First-principles data

compound & system & theory & remark & result \\
\hline
clean W(110) surface & HfCl4 adsorbed on a full inhibitor layer of imidazole (bound by imidazole → C3H3N2* + ½ H2; 6.1 per nm²), cell footprint 1.48 nm² & transition-state theory on optB88-vdW//r2SCAN+rVV10 & not checked against measurements; with estimated vibrations & activation energy for molecular desorption from the Arrhenius equation at 250 °C 1.06 eV; log10(k$_{des}$/s⁻¹) for molecular desorption at 150 °C 5.6; log10(k$_{des}$/s⁻¹) for molecular desorption at 250 °C 8.1; log10(k$_{des}$/s⁻¹) for molecular desorption at 350 °C 9.7 \\
TiN(111) ending in a complete oxygen layer at the would-be nitrogen sites, with every third O atom bonded to H & reaction O-H* + HfCl4 → O-HfCl3* + HCl at a full inhibitor layer of 3-hexyne (bound by hexyne + H* → C6H11*; 3.1 per nm²), less one molecule per cell,, cell footprint 1.62 nm² & optB88-vdW//r2SCAN+rVV10 & not checked against measurements; the top may be a constrained point on the way into the layer & transition-state energy relative to the separated reactants -0.04 eV; energy barrier with respect to the adsorbed state 0.65 eV; transition-state energy difference between the inhibited and uninhibited surfaces (inhibited − uninhibited, each at its best site) 1.02 eV \\
clean Ru(0001) surface & reaction MoOCl4 → MoOCl3* + Cl*, supercell area 1.01 nm², p$_{gas}$ = 10 Pa & transition-state theory on r2SCAN+rVV10 & this method missed its lab check on sticking probabilities; a lower, reacted state exists; an upper limit; no saddle was found & log10(net TOF / s⁻¹) at 150 °C, without competing reactions 4.2; log10(net TOF / s⁻¹) at 250 °C, without competing reactions 4.2; log10(net TOF / s⁻¹) at 350 °C, without competing reactions 4.1; log10(net TOF / s⁻¹) at 450 °C, without competing reactions 4.1 \\
amorphous HfO$_2$ with 6.7 OH/nm² & reaction [C6H6N]* + HfCl4 → Cl* + [C6H6N]HfCl3 at a full inhibitor layer of aniline (bound by aniline + OH* → C6H6N* + H2O; 4.2 per nm²), less one molecule per cell,, supercell area 1.19 nm², p$_{gas}$ = 10 Pa & transition-state theory on ωB97M-V//r2SCAN+rVV10 & not checked against measurements; from a constrained structure, not a true saddle; one patch of a glass that a learned potential made; the products lie above the transition state; with estimated vibrations & log10(net TOF / s⁻¹) at 150 °C, without competing reactions 3.3; log10(net TOF / s⁻¹) at 250 °C, without competing reactions 2.7; log10(net TOF / s⁻¹) at 350 °C, without competing reactions 2.1 \\
dehydrated amorphous SiO$_2$ with 1.4 free OH groups per nm² and strained, exposed Si atoms & reaction O-H* + Hf(MeCp)2Me(OMe) → O-Hf(MeCp)2Me* + MeOH (Hf(MeCp)2Me(OMe) = methoxo(methyl)bis(methylcyclopentadienyl)hafnium), cell footprint 1.45 nm² & r2SCAN+rVV10 & one patch of a glass that a learned potential made; the slab has a lower form & final-state (FS) bond length of the new Hf–O bond 1.99 Å \\
bare Cu(110) & MoCl5 adsorbed on a full inhibitor layer of (dimethylamino)trimethylsilane (bound by SiMe3(NMe2) → SiC5H14N* + ½ H2; 1.9 per nm²), 1.08 nm² cell & optB88-vdW//r2SCAN+rVV10 & not checked against measurements; the inhibitors move aside, over an unknown barrier & E$_{ads}$ of the molecule (negative = bound) -2.76 eV \\